Simulation summary

formula, space group, theory, remark, result, observed
Ti₅AlSiC₃, R3m, SevenNet-l3i5 (machine-learned potential), -, Hill shear modulus 87.21 GPa; Hill-averaged Young's modulus 221.3 GPa; elastic constant C11 280.1 GPa; elastic constant C12 105.7 GPa; elastic constant C13 95.12 GPa; elastic constant C33 285.2 GPa, -
simple cubic Se, Pm-3m, PET-OMat-S (machine-learned potential), -, Hill shear modulus 4.13 GPa; Hill-averaged Young's modulus 12.08 GPa; elastic constant C11 62.55 GPa; elastic constant C12 53.10 GPa; elastic constant C44 3.77 GPa; isotropic Poisson ratio (VRH) 0.464, "Se (P3121): shear modulus = 9 GPa; Se (amorphous): Young's modulus = 10.3 GPa (293 K), Poisson's ratio = 0.343 (ultrasonic)"
Sr₂HfSnO₆, P4/mmm, DFT-PBEsol, -, Hill shear modulus 99.38 GPa; Hill-averaged Young's modulus 248.8 GPa; elastic constant C11 337.9 GPa; elastic constant C12 78.12 GPa; elastic constant C13 81.82 GPa, -
Co₃PdCu₂, P3m1, MACE-MPA-0 (machine-learned potential), -, Hill shear modulus 78.59 GPa; Hill-averaged Young's modulus 203.1 GPa; elastic constant C11 294.1 GPa; elastic constant C12 123.9 GPa; elastic constant C13 81.60 GPa; elastic constant C33 304.9 GPa, -
Mg₃Sc, Pm3̄m, CHGNet 0.3.0 (machine-learned potential), -, Hill shear modulus 9.98 GPa; Hill-averaged Young's modulus 27.96 GPa; elastic constant C11 52.93 GPa; elastic constant C12 43.97 GPa; elastic constant C44 16.92 GPa; isotropic Poisson ratio (VRH) 0.401, -
Li₄SrSe₂Br₂, P4/mmm, PET-OMAD-S (machine-learned potential), -, Hill shear modulus 8.23 GPa; Hill-averaged Young's modulus 22.29 GPa; elastic constant C11 43.31 GPa; elastic constant C12 17.20 GPa; elastic constant C13 17.10 GPa; elastic constant C33 39.41 GPa, -
Cd₃HgZnTe₅, Cm, Stillinger-Weber (force field), -, Hill shear modulus 18.83 GPa; Hill-averaged Young's modulus 49.52 GPa; isotropic Poisson ratio (VRH) 0.315; vL (polycrystal) 3.325 km s⁻¹; polycrystalline shear wave velocity 1.729 km s⁻¹; elastic Debye temperature θD 180.1 K, -
MgZn2S2Se, P3m1, PET-MAD-S 1.6 (machine-learned potential), -, Hill shear modulus 27.11 GPa; Hill-averaged Young's modulus 71.28 GPa; elastic constant C11 108.5 GPa; elastic constant C12 44.79 GPa; elastic constant C13 38.30 GPa; elastic constant C33 117.2 GPa, -
Ga₆N₅P, Cm, MACE-MPA-0 (machine-learned potential), -, Hill shear modulus 67.39 GPa; Hill-averaged Young's modulus 167.9 GPa, -
ZrMoN₂, R3̄m, PET-OMat-S (machine-learned potential), -, Hill shear modulus 74.40 GPa; Hill-averaged Young's modulus 205.4 GPa; elastic constant C11 401.7 GPa; elastic constant C12 288.5 GPa; elastic constant C13 187.2 GPa; elastic constant C33 456.0 GPa, -
TaNbBi2, Imm2, DFT-PBEsol, doubtful, Hill shear modulus 45.31 GPa; Hill-averaged Young's modulus 121.2 GPa; isotropic Poisson ratio (VRH) 0.338; vL (polycrystal) 3.796 km s⁻¹; polycrystalline shear wave velocity 1.878 km s⁻¹; elastic Debye temperature θD 222.8 K, -
WMoC, I4̄m2, SevenNet-l3i5 (machine-learned potential), -, Hill shear modulus 77.11 GPa; Hill-averaged Young's modulus 208.6 GPa; elastic constant C11 496.8 GPa; elastic constant C12 189.7 GPa; elastic constant C13 170.8 GPa; elastic constant C33 234.2 GPa, -
TiCoCuAl, P4mm, PET-OMat-S (machine-learned potential), -, Hill shear modulus 57.92 GPa; Hill-averaged Young's modulus 152.3 GPa; elastic constant C11 181.1 GPa; elastic constant C12 103.7 GPa; elastic constant C13 120.6 GPa; elastic constant C33 185.3 GPa, -
LiInSe₂, P4̄m2, SevenNet-l3i5 (machine-learned potential), -, Hill shear modulus 14.19 GPa; Hill-averaged Young's modulus 36.93 GPa; elastic constant C11 59.20 GPa; elastic constant C12 13.48 GPa; elastic constant C13 23.00 GPa; elastic constant C33 42.05 GPa, -
Ga₂AlNAs₂, Pm, DFT-PBE, -, Hill shear modulus 45.70 GPa; Hill-averaged Young's modulus 115.2 GPa; isotropic Poisson ratio (VRH) 0.260; empirically predicted hardness HV 6.901 GPa; vL (polycrystal) 5.382 km s⁻¹; polycrystalline shear wave velocity 3.066 km s⁻¹, -
CoPd₃Ni₂, Amm2, EAM (force field), -, Hill shear modulus 47.04 GPa; Hill-averaged Young's modulus 128.6 GPa; isotropic Poisson ratio (VRH) 0.367; vL (polycrystal) 4.649 km s⁻¹; polycrystalline shear wave velocity 2.130 km s⁻¹; elastic Debye temperature θD 302.2 K, -